First-principles data

When H2O2-mediated oxidation of the silicon model compound Si(SiH3)F2–H at the Si–H bond in aqueous solution (microsolvated by 3 additional H2O, c(etchant) = 1 mol/L, oxidation in multiple steps) is calculated with PBE0-D3(BJ)/SMD//B3LYP-D4 (remark: this method missed its lab check), the Gibbs energy change ΔG for forming the prereaction complex from the separated reactants at 25 °C is 26.5 kJ/mol, the Gibbs energy of activation for TS1 measured from the separated reactants (Si-O formation and H transfer, 25 °C) is 30.0 kJ/mol, the ΔG_IM relative to the sum of the isolated reactants (adduct intermediate, T = 25 °C) is 27.9 kJ/mol, the Gibbs free energy of TS2 (H–O formation, Si–H and O–O cleavage, H transfer) relative to the separated reactants at 25 °C is 73.9 kJ/mol and the relative free energy of the product complex (PC) at 25 °C, with the sum of the isolated reactants set to zero is -438.3 kJ/mol.
We ran PBE0-D3(BJ)/SMD//B3LYP-D4 on the aqueous cleavage of the Si-C bond of Si(OH)3-C2H5 (a cluster model of a low-k film, as made or after a plasma) by water (3 further explicit waters, in pure water, dissociative path) (remark: this method missed its lab check) and found that its Gibbs energy change ΔG for forming the prereaction complex from the separated reactants at 25 °C is 10.7 kJ/mol, its Gibbs energy of the first transition state relative to the separated reactants (Si-C breaks and 3 H transfers, 25 °C) is 192.6 kJ/mol, its relative Gibbs free energy of the intermediate at 25 °C (bond broken and not replaced, separated reactants = 0) is 114.4 kJ/mol and its relative free energy of the product complex (PC) at 25 °C, with the sum of the isolated reactants set to zero is -73.3 kJ/mol.
When the aqueous cleavage of the Si-O bond of SiH2(OH)-OSiH3 (a cluster model of hydrogen silsesquioxane) by acid hydrolysis with H3O⁺ (3 additional explicit water molecules, 1 M etchant, associative mechanism) is calculated with r2SCAN-D4/SMD//B3LYP-D4 (remark: this method missed its lab check; probably too high, as the hydronium must stay beside the bond), the Gibbs energy change ΔG for forming the prereaction complex from the separated reactants at 25 °C is 29.3 kJ/mol, the ΔG_IM relative to the sum of the isolated reactants (adduct intermediate, T = 25 °C) is 77.8 kJ/mol and the relative free energy of the product complex (PC) at 25 °C, with the sum of the isolated reactants set to zero is 47.9 kJ/mol.
When the aqueous oxidation of the Si-H bond of Si(BH3⁻)(SiH3)(OH)-H (a cluster model of silicon with boron) by peracetic acid (concerted oxidation with 3 additional explicit waters, etchant concentration 1 mol L⁻¹) is calculated with ωB97M-V/C-PCM//B3LYP-D4 (remark: this method missed its lab check), the Gibbs energy change ΔG for forming the prereaction complex from the separated reactants at 25 °C is 24.0 kJ/mol, the Gibbs energy at 25 °C of the activated complex (forming Si···O and H···O, breaking Si···H and O···O) minus that of the isolated reactants is 106.5 kJ/mol and the relative free energy of the product complex (PC) at 25 °C, with the sum of the isolated reactants set to zero is -427.8 kJ/mol.
We ran DLPNO-CCSD(T)/CBS//B3LYP-D4 plus ωB97M-V/SMD solvation on the breaking of the Si-N bond by F⁻(aq) in silicon nitride modeled as the cluster Si(NH2)F2-NH2 (3 additional explicit water molecules, 1 M etchant, associative mechanism) (remark: this method missed its lab check) and found that its Gibbs energy change ΔG for forming the prereaction complex from the separated reactants at 25 °C is 45.1 kJ/mol, its relative Gibbs energy of TS1 (Si-O formation, 25 °C, separated reactants taken as zero) is 46.8 kJ/mol, its free energy of intermediate 1 (adduct) at 25 °C with respect to the separated reactants is 41.7 kJ/mol, its free energy at 25 °C of the second activated complex (2 hydrogen transfers) relative to the sum of the individual reactant free energies is 61.5 kJ/mol, its G(INT2, adduct) − G(separated reactants) at 25 °C is 33.2 kJ/mol and its G(INT3, adduct) − G(separated reactants) at 25 °C is -7.6 kJ/mol.
We ran LC-ωPBE-D3(BJ)/SMD//B3LYP-D4 on the breaking of the Si-N bond by F⁻(aq) in silicon nitride modeled as the cluster Si(NHSiH3)2(NH2)-NH2 (3 additional explicit water molecules, 1 M etchant, associative mechanism) (remark: this method missed its lab check) and found that its Gibbs energy change ΔG for forming the prereaction complex from the separated reactants at 25 °C is 27.1 kJ/mol, its relative Gibbs energy of TS1 (Si-F formation, 25 °C, separated reactants taken as zero) is 60.2 kJ/mol, its free energy of intermediate 1 (adduct) at 25 °C with respect to the separated reactants is 53.0 kJ/mol, its G(INT2, adduct) − G(separated reactants) at 25 °C is 38.7 kJ/mol, its Gibbs free energy of TS3 (Si-N bond cleavage) relative to the separated reactants at 25 °C is 69.4 kJ/mol and its relative free energy of the product complex (PC) at 25 °C, with the sum of the isolated reactants set to zero is 8.1 kJ/mol.
We ran r2SCAN-D4/SMD//B3LYP-D4 on aqueous Ga-O scission with HCl as the etching species (GaF2(H2O)-OGa(OH)2(H2O) cluster for Ga2O3) (3 additional explicit water molecules, 1 M preassociated etchant, incoming ligand binds to the metal first) (remark: this method missed its lab check; includes the metal's uptake of water; the metal may hold too few waters; forms with a further bridge, which can be much lower, were left out) and found that its Gibbs energy change ΔG for forming the prereaction complex from the separated reactants at 25 °C is -47.5 kJ/mol, its relative Gibbs energy of TS1 (Ga-Cl formation, 25 °C, separated reactants taken as zero) is -10.9 kJ/mol, its Gibbs energy with respect to the infinitely separated reactants of the intermediate with the bond intact and a new group other than water coordinated to the metal at 25 °C is -49.9 kJ/mol, its Gibbs free energy of TS2 (Ga–O bond cleavage) relative to the separated reactants at 25 °C is -22.4 kJ/mol and its relative free energy of the product complex (PC) at 25 °C, with the sum of the isolated reactants set to zero is -38.9 kJ/mol.
When Si–Si bond hydrolysis by liquid water at the (100)-like Si(OH)2-Si edge site of the H-terminated Si10 cage cluster (pure water, 3 explicit water molecules added, direct reaction, no adduct formed) is calculated with ωB97M-V/C-PCM//B3LYP-D4 (remark: this method missed its lab check), the Gibbs energy change ΔG for forming the prereaction complex from the separated reactants at 25 °C is 9.1 kJ/mol, the Gibbs free energy of TS1 (Si–O formation, Si–Si cleavage and H transfer) relative to the separated reactants at 25 °C is 75.6 kJ/mol, the ΔG(separated reactants → intermediate) at 25 °C, with the bond cleaved and a new substituent on the central atom is 65.3 kJ/mol, the free energy at 25 °C of the second activated complex (2 hydrogen transfers) relative to the sum of the individual reactant free energies is 70.7 kJ/mol and the relative free energy of the product complex (PC) at 25 °C, with the sum of the isolated reactants set to zero is -78.1 kJ/mol.